Computed values

MACE-MPA-0 (machine-learned potential) predicts that Mn2FeGa [P4/mmm] has a C44 of 117.3 GPa, a Hill-averaged Poisson ratio of 0.317, a longitudinal wave velocity of the polycrystalline aggregate of 5.197 km/s, a S-wave velocity of the polycrystalline material of 2.689 km/s and a Debye temperature (elastic) of 383.5 K.
vdW-DF3-opt2 gives SrAuBi [P63/mmc] a C44 of 20.03 GPa, a Hill-averaged Poisson ratio of 0.280, a longitudinal wave velocity of the polycrystalline aggregate of 2.902 km/s, a S-wave velocity of the polycrystalline material of 1.604 km/s and a Debye temperature (elastic) of 172.4 K.
MACE-MPA-0 (machine-learned potential) gives Al6NP4As [P3m1] a C44 of 34.39 GPa, a Hill-averaged Poisson ratio of 0.327, a HV (empirical estimate) of 5.550 GPa, a longitudinal wave velocity of the polycrystalline aggregate of 7.323 km/s, a S-wave velocity of the polycrystalline material of 3.716 km/s and a Debye temperature (elastic) of 460.9 K.
SevenNet-0 (machine-learned potential) gives Ca2LaAg2Ga7 [R-3m] a C44 of 15.71 GPa, a Hill-averaged Poisson ratio of 0.384, a longitudinal wave velocity of the polycrystalline aggregate of 3.556 km/s, a S-wave velocity of the polycrystalline material of 1.543 km/s and a Debye temperature (elastic) of 189.5 K.
SevenNet-0 (machine-learned potential) predicts that Ge [P4_32_12] has a C44 of 8.48 GPa, a Hill-averaged Poisson ratio of 0.392, a HV (empirical estimate) of 1.386 GPa, a longitudinal wave velocity of the polycrystalline aggregate of 3.036 km/s, a S-wave velocity of the polycrystalline material of 1.278 km/s and a Debye temperature (elastic) of 154.8 K. In the lab, Ge (Fd-3m) shows a Poisson's ratio of 0.27 (298 K) and a longitudinal speed of sound of 5400 m/s (low frequency). In the lab, Ge (cubic, Fd-3m) shows a transverse speed of sound of 3.2 km/s. In the lab, Ge (diamond, Fd-3m) shows a Knoop hardness of 800 kgf/mm² (298 K) and a Debye temperature of 370 K (0 K).
SevenNet-0 (machine-learned potential) predicts that BaTa4O6 [P4/mmm] has a C44 of 61.37 GPa, a Hill-averaged Poisson ratio of 0.294, a longitudinal wave velocity of the polycrystalline aggregate of 4.701 km/s, a S-wave velocity of the polycrystalline material of 2.540 km/s and a Debye temperature (elastic) of 356.5 K.
optB86b-vdW predicts that ScIr2Cd [Fm-3m] has a C44 of 103.2 GPa, a Hill-averaged Poisson ratio of 0.345, a longitudinal wave velocity of the polycrystalline aggregate of 4.387 km/s, a S-wave velocity of the polycrystalline material of 2.133 km/s and a Debye temperature (elastic) of 279.9 K.
PET-OMat-S (machine-learned potential) gives Ti3Au2In [P4/mmm] a C44 of 75.11 GPa, a Hill-averaged Poisson ratio of 0.308, a longitudinal wave velocity of the polycrystalline aggregate of 4.243 km/s, a S-wave velocity of the polycrystalline material of 2.235 km/s and a Debye temperature (elastic) of 284.9 K.
PBEsol+D3(BJ) predicts that LuOH [F-43m] has a C44 of 78.41 GPa, a Hill-averaged Poisson ratio of 0.265, a longitudinal wave velocity of the polycrystalline aggregate of 5.221 km/s, a S-wave velocity of the polycrystalline material of 2.951 km/s and a Debye temperature (elastic) of 439.7 K.
r²SCAN predicts that CaLaAuCd [F-43m] (constrained to the CaLaAuZn lattice) has a C44 of 28.32 GPa, a Hill-averaged Poisson ratio of 0.354, a longitudinal wave velocity of the polycrystalline aggregate of 3.571 km/s, a S-wave velocity of the polycrystalline material of 1.698 km/s and a Debye temperature (elastic) of 193.8 K.
MACE-MPA-0 (machine-learned potential) predicts that V4MnRu [P4/mmm] has a C44 of 101.4 GPa, a Hill-averaged Poisson ratio of 0.313, a longitudinal wave velocity of the polycrystalline aggregate of 7.197 km/s, a S-wave velocity of the polycrystalline material of 3.754 km/s and a Debye temperature (elastic) of 531.3 K.
SevenNet-l3i5 (machine-learned potential) gives Ni2InCuSn4 [P-3m1] a C44 of 24.40 GPa, a Hill-averaged Poisson ratio of 0.361, a longitudinal wave velocity of the polycrystalline aggregate of 3.577 km/s, a S-wave velocity of the polycrystalline material of 1.668 km/s and a Debye temperature (elastic) of 204.9 K.
PBEsol gives SrVAlS4 [P4/nbm] a C44 of 9.78 GPa, a highest spin magnetic moment among all atomic sites of 1.678 μB, a Hill-averaged Poisson ratio of 0.310, a longitudinal wave velocity of the polycrystalline aggregate of 4.408 km/s, a S-wave velocity of the polycrystalline material of 2.312 km/s and a Debye temperature (elastic) of 270.9 K.
MACE-MPA-0 (machine-learned potential) predicts that Mn2CoAuSb2 [P-4m2] has a C44 of 38.74 GPa, a Hill-averaged Poisson ratio of 0.337, a longitudinal wave velocity of the polycrystalline aggregate of 4.128 km/s, a S-wave velocity of the polycrystalline material of 2.046 km/s and a Debye temperature (elastic) of 254.4 K.
PET-MAD-S 1.6 (machine-learned potential) predicts that In5Ga3Sb4As4 [R3m] has a C44 of 22.64 GPa, a Hill-averaged Poisson ratio of 0.283, a HV (empirical estimate) of 3.791 GPa, a longitudinal wave velocity of the polycrystalline aggregate of 3.874 km/s, a S-wave velocity of the polycrystalline material of 2.131 km/s and a Debye temperature (elastic) of 228.9 K.
MACE-MPA-0 (machine-learned potential) gives Rb2InBiCl6 [R3] a C44 of 7.98 GPa, a Hill-averaged Poisson ratio of 0.341, a longitudinal wave velocity of the polycrystalline aggregate of 2.693 km/s, a S-wave velocity of the polycrystalline material of 1.322 km/s and a Debye temperature (elastic) of 132.2 K.